Simulation summary

Formula & Space group & Theory & Enthalpy of mixing ΔH_mix from the Fm-3m end members BaTe and BaSe [meV atom⁻¹] \\
\hline
ordered BaTe0.5Se0.5 & P4/mmm & PBE+D4 & 51.28 \\